Computed values

A Ga atom (bonded to 4 O; 3.43 Å from the defect) at an O vacancy (charge 0; the missing O was bonded to 3 Ga; nearest metals Ga at 1.4 Å, Ga at 1.5 Å, Ga at 2.3 Å, Ga at 2.7 Å and Ga at 3.4 Å) in amorphous ternary oxide containing indium and gallium in a mole ratio of 1 to 5 was studied in r²SCAN (remark: such values missed their lab check; a learned potential made the glass; includes a lasting rearrangement of the glass), where its quadrupole coupling C_Q of ⁷¹Ga equals 17.8 MHz and its field-gradient asymmetry η equals 0.77. Within LAK on r²SCAN geometries, a Ga atom (bonded to 4 O at 1.86 to 1.87 Å) in amorphous In-Ga-Zn-O (In:Ga:Zn = 1:2:1) (undefected host, quenched structure no. 4) (remark: such values missed their lab check; a learned potential made the glass) is found to have a quadrupole coupling C_Q of ⁷¹Ga of -4.9 MHz. Within HSE06 on r²SCAN geometries, a Ga atom (bonded to 4 O; 3.07 Å from the defect) at an O vacancy holding one H (charge -1; as H on metal; the missing O was bonded to 1 In and 2 Ga; nearest metals Ga at 1.6 Å, Ga at 2.2 Å, In at 2.5 Å, Ga at 2.7 Å and Ga at 3.5 Å) in amorphous In-Ga-Zn-O (In:Ga:Zn = 2:3:1) (remark: such values missed their lab check; a learned potential made the glass; it may ionize in a larger cell; metals trap two of the electrons, and in HSE06 such forms are almost never as stable as charge +1) is found to have a quadrupole coupling C_Q of ⁷¹Ga of -26.8 MHz. A Ga atom (bonded to 4 O; 3.35 Å from the defect) at interstitial H (charge -1; as a hydroxyl; nearest metals Ga at 2.6 Å, Zn at 2.6 Å, Ga at 2.7 Å, Zn at 2.7 Å and In at 3.0 Å) in amorphous InGaZnO4 (cooled at 270 K/ps) was studied in r²SCAN (remark: such values missed their lab check; a learned potential made the glass; it may ionize in a larger cell; metals trap two of the electrons, and in HSE06 such forms are almost never as stable as charge +1; includes a lasting rearrangement of the glass), where its quadrupole coupling C_Q of ⁷¹Ga equals 13.0 MHz and its field-gradient asymmetry η equals 0.61. A Ga atom (bonded to 4 O at 1.79 to 1.86 Å) in amorphous ternary oxide containing gallium and zinc in a mole ratio of 1 to 2 (undefected host, quenched structure no. 2) was studied in HSE06 on r²SCAN geometries (remark: such values missed their lab check; a learned potential made the glass), where its quadrupole coupling C_Q of ⁷¹Ga equals -12.3 MHz. Within HSE06 on r²SCAN geometries, a Ga atom (with a share of the trapped electrons; neighbours O at 1.86, 1.91 and 1.93 Å; nearest metal Ga at 2.43 Å; 2.97 Å from the defect) at interstitial H (charge -1; as a hydroxyl; nearest metals Ga at 2.4 Å, In at 2.6 Å, Ga at 2.9 Å, Ga at 3.0 Å and Ga at 3.1 Å) in amorphous ternary oxide containing indium and gallium in a mole ratio of 1 to 1 (remark: such values missed their lab check; a learned potential made the glass; metals trap two of the electrons, and in HSE06 such forms are almost never as stable as charge +1; includes a lasting rearrangement of the glass; the sign means little, as η is near 1) is found to have a quadrupole coupling C_Q of ⁷¹Ga of 17.5 MHz and a field-gradient asymmetry η of 0.95. Within LAK on r²SCAN geometries, a Ga atom (bonded to 4 O; to 5 O without the defect; 3.52 Å from the defect) at an O vacancy (charge 0; the missing O was bonded to 2 Ga; nearest metals Ga at 1.3 Å, Ga at 1.6 Å, Ga at 3.0 Å, Ga at 3.5 Å and Ga at 3.7 Å) in amorphous-phase Ga2O3 (remark: such values missed their lab check; a learned potential made the glass; includes a lasting rearrangement of the glass) is found to have a quadrupole coupling C_Q of ⁷¹Ga of 16.4 MHz. Within HSE06 on r²SCAN geometries, a Ga atom (bonded to 4 O; 3.69 Å from the defect) at an O vacancy holding two H (charge 0; as two H on metals; the missing O was bonded to 1 In, 1 Ga and 2 Zn; nearest metals Zn at 2.0 Å, Zn at 2.0 Å, Ga at 2.5 Å, In at 2.8 Å and Zn at 3.1 Å) in amorphous In-Ga-Zn-O (In:Ga:Zn = 2:1:2) (remark: such values missed their lab check; a learned potential made the glass; includes a lasting rearrangement of the glass) is found to have a quadrupole coupling C_Q of ⁷¹Ga of -23.0 MHz. Within r²SCAN with semicore states, a Ga atom (bonded to 4 O at 1.80 to 1.89 Å) (the higher in coupling of 2 such) in amorphous In-Ga-Zn-O (In:Ga:Zn = 1:3:6) (undefected host, quenched structure no. 2) (remark: such values missed their lab check; a learned potential made the glass) is found to have a quadrupole coupling C_Q of ⁷¹Ga of 25.0 MHz. A Ga atom (neighbours O at 1.81, 1.84, 1.85 and 1.93 Å; nearest metal Ga at 3.15 Å; 3.72 Å from the defect) at interstitial H (charge +1; as a hydroxyl; nearest metals Ga at 2.3 Å, Zn at 2.4 Å, Ga at 2.8 Å, In at 3.1 Å and Zn at 3.2 Å) in amorphous In-Ga-Zn oxide (In:Ga:Zn = 4:2:3) was studied in LAK on r²SCAN geometries (remark: such values missed their lab check; a learned potential made the glass), where its quadrupole coupling C_Q of ⁷¹Ga equals -19.2 MHz and its field-gradient asymmetry η equals 0.86. A Ga atom (bonded to 4 O; 3.05 Å from the defect) at interstitial H (charge -1; as a hydroxyl; nearest metals Zn at 2.4 Å, Zn at 2.6 Å, Zn at 2.6 Å, Ga at 2.7 Å and In at 2.7 Å) in amorphous In-Ga-Zn-O (In:Ga:Zn = 1:1:4) was studied in r²SCAN (remark: such values missed their lab check; a learned potential made the glass; the structure isn't a minimum in HSE06; it may ionize in a larger cell; metals trap two of the electrons, and in HSE06 such forms are almost never as stable as charge +1), where its quadrupole coupling C_Q of ⁷¹Ga equals -15.9 MHz and its field-gradient asymmetry η equals 0.69. A Ga atom (bonded to 5 O at 1.87 to 2.04 Å) in amorphous In-Ga oxide (In:Ga = 1:2) (defect-free, quenched sample 2) was studied in HSE06 on r²SCAN geometries (remark: such values missed their lab check; a learned potential made the glass), where its quadrupole coupling C_Q of ⁷¹Ga equals -13.6 MHz. A Ga atom (bonded to 5 O; 3.51 Å from the defect) at interstitial H (charge -1; as a hydroxyl; nearest metals Ga at 2.6 Å, In at 2.7 Å, In at 2.8 Å, In at 2.9 Å and Zn at 2.9 Å) in amorphous In-Ga-Zn-O (In:Ga:Zn = 1:4:1) was studied in r²SCAN (remark: such values missed their lab check; a learned potential made the glass; metals trap two of the electrons, and in HSE06 such forms are almost never as stable as charge +1; includes a lasting rearrangement of the glass; the sign means little, as η is near 1), where its quadrupole coupling C_Q of ⁷¹Ga equals -15.1 MHz and its field-gradient asymmetry η equals 0.95. Within HSE06 on r²SCAN geometries, a Ga atom (bonded to 4 O; to 5 O without the defect; 2.50 Å from the defect) at an O vacancy (charge +2; the missing O was bonded to 2 In and 2 Ga; nearest metals In at 2.2 Å, In at 2.5 Å, Ga at 2.5 Å, Ga at 2.6 Å and In at 3.0 Å) in amorphous In-Ga-Zn-O (In:Ga:Zn = 2:1:1) (remark: such values missed their lab check; a learned potential made the glass; includes a lasting rearrangement of the glass; the sign means little, as η is near 1) is found to have a quadrupole coupling C_Q of ⁷¹Ga of -18.5 MHz. Within LAK on r²SCAN geometries, a Ga atom (bonded to 4 O; 3.47 Å from the defect) at an O vacancy (charge +2; the missing O was bonded to 1 In, 1 Ga and 2 Zn; nearest metals Zn at 2.4 Å, Zn at 2.4 Å, Ga at 2.6 Å, Zn at 3.3 Å and Ga at 3.4 Å) in amorphous In-Ga-Zn-O (In:Ga:Zn = 1:1:2) (remark: such values missed their lab check; a learned potential made the glass; includes a lasting rearrangement of the glass) is found to have a quadrupole coupling C_Q of ⁷¹Ga of -14.0 MHz. Within LAK on r²SCAN geometries, a Ga atom (bonded to 4 O; 3.77 Å from the defect) at interstitial H (charge -1; as H on metal; nearest metals Zn at 1.6 Å, Zn at 1.7 Å, Zn at 2.4 Å, Zn at 2.8 Å and Ga at 3.5 Å) in amorphous ternary oxide containing gallium and zinc in a mole ratio of 2 to 1 (remark: such values missed their lab check; a learned potential made the glass; usually not the lowest form at this charge; includes a lasting rearrangement of the glass) is found to have a quadrupole coupling C_Q of ⁷¹Ga of 22.3 MHz. Within LAK on r²SCAN geometries, a Ga atom (bonded to 5 O at 1.85 to 1.98 Å) in amorphous In-Ga-Zn-O (In:Ga:Zn = 3:2:1) (undefected host, quenched structure no. 1) (remark: such values missed their lab check; a learned potential made the glass) is found to have a quadrupole coupling C_Q of ⁷¹Ga of -10.3 MHz. Within LAK on r²SCAN geometries, a Ga atom (neighbours O at 1.86, 1.90, 1.97 and 2.03 Å; H at 1.67 Å; nearest metal Zn at 2.94 Å; 1.67 Å from the defect) at an O vacancy holding two H (charge +2; as one H on metal and a hydroxyl; the missing O was bonded to 3 In and 1 Ga; nearest metals Ga at 1.7 Å, In at 2.3 Å, In at 2.6 Å, In at 2.9 Å and In at 3.3 Å) in amorphous In-Ga-Zn-O (In:Ga:Zn = 3:1:1) (remark: such values missed their lab check; a learned potential made the glass) is found to have a quadrupole coupling C_Q of ⁷¹Ga of -8.1 MHz and a field-gradient asymmetry η of 0.21. A Ga atom (bonded to 4 O at 1.86 to 1.90 Å) in amorphous In-Ga-Zn-O (In:Ga:Zn = 1:3:2) (undefected host, quenched structure no. 3) was studied in HSE06 on r²SCAN geometries (remark: such values missed their lab check; a learned potential made the glass), where its quadrupole coupling C_Q of ⁷¹Ga equals 28.9 MHz. A Ga atom (bonded to 4 O; 3.99 Å from the defect) at interstitial H (charge -1; as a hydroxyl; nearest metals Zn at 2.4 Å, Zn at 2.5 Å, In at 2.6 Å, In at 2.6 Å and In at 2.7 Å) in amorphous In-Ga-Zn-O (In:Ga:Zn = 2:1:3) was studied in HSE06 on r²SCAN geometries (remark: such values missed their lab check; a learned potential made the glass; metals trap two of the electrons, and in HSE06 such forms are almost never as stable as charge +1; includes a lasting rearrangement of the glass), where its quadrupole coupling C_Q of ⁷¹Ga equals -14.5 MHz. Within r²SCAN, a Ga atom (bonded to 4 O at 1.78 to 1.96 Å) in amorphous ternary oxide containing gallium and zinc in a mole ratio of 1 to 5 (undefected host, quenched structure no. 1) (remark: such values missed their lab check; a learned potential made the glass) is found to have a quadrupole coupling C_Q of ⁷¹Ga of 28.4 MHz and a field-gradient asymmetry η of 0.14. Within HSE06 on r²SCAN geometries, a Ga atom (bonded to 4 O; 3.31 Å from the defect) at interstitial H (charge -1; as H on metal; nearest metals Ga at 1.6 Å, Ga at 2.5 Å, Ga at 2.8 Å, Ga at 3.0 Å and Ga at 3.3 Å) in amorphous ternary oxide containing gallium and zinc in a mole ratio of 5 to 1 (remark: such values missed their lab check; a learned potential made the glass; usually not the lowest form at this charge; the sign means little, as η is near 1) is found to have a quadrupole coupling C_Q of ⁷¹Ga of -7.2 MHz.